| crystal | system | method | remark | transition-state destabilisation relative to the clean surface, both energies referenced to the gas (positive = less stable) [eV] |
|---|---|---|---|---|
| formation of NH$_2$NH* and H* from N$_2$H$_4$* on the Ru(0001) slab with EtCp preadsorbed at a surface density of 1.3 nm⁻² | 1.59 nm² cell | rev-vdW-DF2 | this method missed its lab check on clean surfaces' barriers; the clean surface's cell may differ in width | 0.30 |